ωB97M-V/C-PCM//B3LYP-D4 run on aqueous cleavage of the Si-N bond of Si(NH2)3-NH2 (a cluster model of silicon nitride) by water (helped by NH4⁺), 3 further explicit waters, etchant at 1 mol/L, associative path (remark: this method missed its lab check; ωB97M-V's Si-N barriers are far below those from measured etch rates) finished: ΔG‡ at 25 °C (maximum rise in G from the reactants or any prior minimum) = 50.5 kJ mol⁻¹, common logarithm of the transition-state theory (TST) rate per bond per second in 1 molar etchant at 25 °C = 3.9
transition-state theory on ωB97M-V//r2SCAN+rVV10 run on a-HfO₂ (6.7 OH/nm²), reaction O-[C4H12NSi]* + HfI4 → O-HfI3* + [C4H12NSi]I at a full inhibitor layer of bis(dimethylamino)dimethylsilane (bound by SiMe2(NMe2)2 + H* → SiC4H12N* + C2H7N; 1.7 per nm²), 1.19 nm² cell, gas at 10 Pa (remark: not checked against measurements; an unconfirmed saddle; one patch of a glass that a learned potential made; with estimated vibrations) finished: log10(net TOF / s⁻¹) at 150 °C, without competing reactions = -14.7, log10(net TOF / s⁻¹) at 250 °C, without competing reactions = -12.4, log10(net TOF / s⁻¹) at 350 °C, without competing reactions = -10.8